We ran LAK on r2SCAN geometries on a Ga atom (bonded to 5 O; 3.87 Å from the defect) at interstitial H (charge +1; as a hydroxyl; nearest metals Ga at 2.3 Å, Zn at 2.5 Å, Zn at 2.7 Å, In at 2.8 Å and In at 3.5 Å) in amorphous InGaZnO4 (cooled at 270 K/ps) (remark: such values missed their lab check; a learned potential made the glass; includes a lasting rearrangement of the glass) and found that its C_Q (e²qQ/h) of ⁷¹Ga is -13.3 MHz.
When a F–vacancy defect pair (F$_{\mathrm{O}}$–V$_{\mathrm{Si}}$) in α-quartz silica (global-minimum configuration found for each charge state) is calculated with hybrid DFT (HSE06) (remark: the supercell may bias an open shell's anisotropy; not checked against measurements), the biaxial strain coefficient of the formation energy, (001) plane, tensile strain positive, charge state q = 0 is -73 meV/%, the lowest slope of formation energy vs. tensile strain among defect orientations, uniaxial stress along [100], charge 0 is -57 meV/% and the dE_f/dε for uniaxial stress ∥ [100] (ε > 0 in tension, q = 0, max. over orientations) is 7 meV/%.